Computed values

Task: estimate the r2SCAN+rVV10 + spin-orbit coupling result for V_Ga point defect in a suspended GaTe monolayer (remark: such values missed their lab check).
Answer: transition level above valence band (-1/-2) 2.28 eV, transition level below conduction band (-1/-2) -0.56 eV and transition level relative to the vacuum level (-1/-2) -3.13 eV